## bare MgO(100), band of the rock of CH3 bonded to Mg and Si (mixed with the rock of CH3 bonded to Si; the lower in wavenumber of 2 such; 2 modes per cell) at the reacting site after the step SiMe3(NMe2) → SiMe3* + NMe2*, 1.4 nm² cell
rev-vdW-DF2 results
remark: not checked against measurements; the product may have lower forms
out-of-plane IR intensity per cell: 0.4 km/mol

## amorphous InGaZnO4 with 6.9 OH per nm², band of the rock of CH3 bonded to C (the 2nd highest in wavenumber of 3 such; one mode per cell) at the reacting site after the step O-AlMe(OiPr)* + H2O → O-Al(OH)(OiPr)* + CH4 (earlier: AlMe2(OiPr) monomer binds at O-H and loses Me as CH4), 1.2 nm² cell
rev-vdW-DF2 results
remark: not checked against measurements; one small patch, and a learned potential made the glass; the product may have lower forms
out-of-plane IR intensity per cell: 18 km/mol

## bare (111)-oriented Al, band of the Mo-F stretch of F bonded to Al and Mo (the 2nd highest in wavenumber of 3 such; one mode per cell) at the reacting site after the step MoF6 → MoF5* + F*, 1.1 nm² cell
rev-vdW-DF2 results
remark: not checked against measurements; the product may have lower forms
out-of-plane IR intensity per cell: 0.8 km/mol

## α-cristobalite SiO2(101) with 4.9 single silanols per nm², band of the O-H stretch of weakly hydrogen-bonded OH bonded to Si (2 modes per cell) at the reacting site after the step O-SiMe3* + HfCl4 → O-HfCl3* + SiMe3Cl (earlier: SiMe3(NMe2) binds at O-H and loses NMe2 as HNMe2), 1.6 nm² cell
rev-vdW-DF2 results
remark: not checked against measurements; the product may have lower forms
out-of-plane IR intensity per cell: 77 km/mol